Compound & Case & Functional & Remark & Excess normal force per unit width per face along the 5.04 Å cell edge (positive in tension) [N/m] & Excess stress per surface transverse to the 5.04 Å cell edge (positive values tensile) [N/m] & Magnitude of the shear component of the excess stress per face along the 5.04 Å axis [N/m] \\
\hline
freestanding (001)-oriented Hf0.5Zr0.5O2 thin film 6 cation layers thick, cut from the ferroelectric orthorhombic Pca2_1 phase & polar axis c, Hf and Zr in alternate planes, with 2 × (O added as a peroxide) on each face per 26 Å² cell, faces named by its polarization as cut & r2SCAN+rVV10 & not checked against measurements; the film left that phase as it relaxed, and what it became depends on the search & -1.57 & 4.06 & 4.55 \\
unsupported 6-cation-layer HfO2 (110) slab cleaved from the tetragonal P42/nmc phase & NH3 adsorbed on both surfaces at 2 per 26 Å² each, indexed to lattice parameters 3.6, 3.6 and 5.2 Å & r2SCAN+rVV10 & not checked against measurements; the film left that phase as it relaxed, and what it became depends on the search; the phase may yet survive in DFT & -5.52 & -0.68 & 0.78 \\